Simulation summary

We ran DFT (PBEsol) on a neutral vacancy on the Au sublattice in tetragonal AuCuIn4 in P4/mmm (24-atom cell, from the pure elements) and found that its energy of formation is 1.2 eV.

We ran SCAN+rVV10 on a neutral Ga vacancy in MgLaPd2Ga in I-4m2 (25-atom cell, from the pure elements) (remark: doubtful: it includes the strain energy of another functional's geometry) and found that its energy of formation is 1.8 eV.

When a neutral As-on-Rh antisite in Ca2Rh3As in R-3m (24-atom cell, from the pure elements) is calculated with r2SCAN meta-GGA, the energy of formation is 0.0 eV.

We ran SevenNet-0 (machine-learned potential) on a neutral Pt vacancy in Y2PtSi in Amm2 (24-atom cell, from the pure elements) and found that its energy of formation is 2.7 eV.

We ran HSE06 hybrid DFT on a neutral Zr vacancy in Zr6NO in R-3 (32-atom cell, from the pure elements) (remark: doubtful: it includes the strain energy of another functional's geometry) and found that its energy of formation is 3.8 eV.

When a neutral vacancy on the Cs sublattice in tetragonal Cs2TeI4 in I4/mmm (28-atom cell, from the pure elements) is calculated with r2SCAN meta-GGA, the energy of formation is 4.1 eV.

When a neutral C vacancy (site 1 of 3) in Ti6Cr2C3N5 in P1 (32-atom cell, from the pure elements) is calculated with DFT-LDA (remark: doubtful: it includes the strain energy of another functional's geometry), the energy of formation is 1.0 eV.

When a neutral Si vacancy in Ge3Si in Pmmn (32-atom cell, Si-rich) is calculated with PET-OMAD-S (machine-learned potential), the energy of formation is 2.2 eV.

We ran r²SCAN+SOC on a neutral Zr-on-In antisite (next to 6 In, 4 Ti and 2 Zr) in ZrTi2In5 in I4/mmm (32-atom cell, from the pure elements) (remark: doubtful: it includes the strain energy of another functional's geometry) and found that its energy of formation is 0.5 eV.

We ran TM on a neutral vacancy on the W sublattice in monoclinic TiVWSi6 in P2 (36-atom cell, from the pure elements) (remark: doubtful: it includes the strain energy of another functional's geometry) and found that its energy of formation is 3.5 eV.

We ran HSE06 hybrid DFT on a neutral vacancy on the O sublattice (next to 2 Cd, 1 Mg and 1 Zn) in monoclinic Mg2CdZnO4 in Cm (32-atom cell, from the pure elements) (remark: doubtful: it includes the strain energy of another functional's geometry) and found that its energy of formation is 3.0 eV.

When a neutral vacancy on the Ni sublattice in tetragonal TiNiGe in P4/nmm (24-atom cell, from the pure elements) is calculated with HSE06 hybrid DFT (remark: doubtful: it includes the strain energy of another functional's geometry), the energy of formation is 1.5 eV.

When a neutral Ca-on-Ba antisite (4-fold site) in Ba3CaMg in Cmcm (30-atom cell, from the pure elements) is calculated with SevenNet-0 (machine-learned potential), the energy of formation is -0.1 eV.

When a neutral vacancy on the As sublattice in tetragonal BaMgAsH in P4/nmm (32-atom cell, from the pure elements) is calculated with MACE-MPA-0 (machine-learned potential), the energy of formation is 3.2 eV.

We ran r2SCAN meta-GGA on a neutral vacancy on the Sn sublattice (site 2 of 3) in tetragonal Ca2CoSn8 in P4/mmm (33-atom cell, from the pure elements) and found that its energy of formation is 0.3 eV.

We ran DFT (PBEsol) on neutral Ru on the Hf site in tetragonal Hf2MoRu in P4/mmm (32-atom cell, from the pure elements) and found that its energy of formation is 1.1 eV.

We ran PET-OMat-S (machine-learned potential) on a neutral native Ga interstitial in trigonal GaAl5N4P2 in P3m1 (36-atom cell, from the pure elements) and found that its energy of formation is 3.2 eV.

When a neutral vacancy on the Co sublattice in cubic CoIn2O4 in Fd-3m (28-atom cell, from the pure elements) is calculated with DFT (PBEsol), the energy of formation is 1.6 eV.

When neutral La on the In site in tetragonal La2InSi2 in P4/mbm (30-atom cell, from the pure elements) is calculated with DFT (PBEsol), the energy of formation is 0.3 eV.

We ran DFT (PBEsol) on a neutral vacancy on the Ni sublattice (12-fold site) in triclinic Ni12P5 in P-1 (34-atom cell, P-rich) and found that its energy of formation is -0.1 eV.

We ran DFT (PBEsol) on neutral Ga on the La site in tetragonal LaPtGaN in P4/nmm (32-atom cell, from the pure elements) and found that its energy of formation is 4.3 eV.

We ran SevenNet-0 (machine-learned potential) on neutral Li at an interstitial site in rhombohedral Sr2ScRuO6 in R-3 (30-atom cell, from the pure elements) (remark: not the ground state) and found that its energy of formation is -0.5 eV.

When neutral Zn on the Rh site in orthorhombic MgY3Ir2RhZn2 in Amm2 (36-atom cell, from the pure elements) is calculated with r²SCAN+SOC (remark: doubtful: it includes the strain energy of another functional's geometry), the energy of formation is 1.2 eV.

When a neutral vacancy on the O sublattice (next to 1 Sn) in cubic Ba4LaSn3O12 in Im-3m (40-atom cell, from the pure elements) is calculated with HSE06 hybrid DFT (remark: doubtful: it includes the strain energy of another functional's geometry), the energy of formation is -1.5 eV.

We ran r2SCAN meta-GGA on neutral As on the P site (site 3 of 4) in trigonal Ga6P4AsSb in P3m1 (36-atom cell, from the pure elements) and found that its energy of formation is 0.1 eV.

When a neutral vacancy on the Au sublattice in tetragonal Y2AuZn in P4/mmm (32-atom cell, from the pure elements) is calculated with PET-OMat-S (machine-learned potential), the energy of formation is 2.3 eV.

We ran PET-OMat-S (machine-learned potential) on a neutral native Rb interstitial in cubic Rb2VBr6 in Fm-3m (36-atom cell, from the pure elements) and found that its energy of formation is -1.9 eV.

We ran r²SCAN+D3(BJ)+SOC on a neutral vacancy on the N sublattice (next to 3 Nb and 3 Zr) in hexagonal HfZrNb2N4 in P-6m2 (32-atom cell, from the pure elements) (remark: doubtful: it includes the strain energy of another functional's geometry) and found that its energy of formation is 3.4 eV.

When neutral O at an interstitial site in orthorhombic Mo4AgCuAl10 in Pmmm (32-atom cell, from the pure elements) is calculated with WC (remark: doubtful: it includes the strain energy of another functional's geometry), the energy of formation is -1.8 eV.

We ran SOGGA on a neutral W-on-Se antisite (site 1 of 4) in TaW3Se8 in Imm2 (24-atom cell, from the pure elements) (remark: doubtful: it includes the strain energy of another functional's geometry) and found that its energy of formation is 5.0 eV.

We ran r2SCAN meta-GGA on a neutral vacancy on the Te sublattice in tetragonal Zn4S3Te in P-4m2 (32-atom cell, from the pure elements) and found that its energy of formation is 3.0 eV.

We ran DFT (PBEsol) on a neutral native Pt interstitial in tetragonal Pt5GaP in P4/mmm (28-atom cell, from the pure elements) and found that its energy of formation is 3.1 eV.